First-principles data

formula  symmetry  system  functional  result  observed
scheelite-type strontium molybdate  I4₁/a  -  Boltzmann equation in r2SCAN  wave-like tunneling fraction of the lattice thermal conductivity at 300 K from the Boltzmann transport equation with r2SCAN 7.45 %; κL,max/κL,min (r2SCAN, 300 K) 1.17; minimum over directions of the r2SCAN lattice thermal conductivity (LTC) at 300 K 3.32 W/m·K; mean fractional phonon linewidth ⟨Γ/ω⟩ at T = 300 K from r²SCAN 2.1 %; directionally averaged lattice thermal conductivity κL at 300 K from the r2SCAN phonon BTE 3.70 W/m·K  thermal conductivity = 0.04 W/(cm K) (scheelite, single crystal, along a)
MgS  F-43m  -  r2SCAN+rVV10  crystallographic density Dx 2.09 g/cm^3; E_hull (compound itself excluded from the hull) 56 meV atom⁻¹; cohesive energy (E_coh) 4.08 eV/atom  MgS (Fm-3m): density = 2.66 g/cm³ (calculated from X-ray cell), cohesive energy = 185 kcal/mol (six-coordinate structure)
La₂Si₃O₉  P6₃/m  -  hybrid DFT (HSE06)  theoretical smallest direct band-gap energy Eg,dir 6.28 eV  -
Sc5SiSe5  C2/m  -  linear response in r2SCAN  electron-phonon coupling constant λ 0.17  -
ScTaN₂  R3̄m  -  DFT (r2SCAN)  bulk modulus B 281 GPa  -
HfTeSe  P3m1  -  optB86b-vdW  atomic volume 27.4 A^3/atom  -
Pr₂Pt₄Al₃(041) slab  Cmce  -  DFT (r2SCAN)  specific surface energy 1.33 J m⁻²  -
Gd3SbO3  C2/m  (31-2) surface  DFT (r2SCAN)  specific surface energy 0.86 J m⁻²  -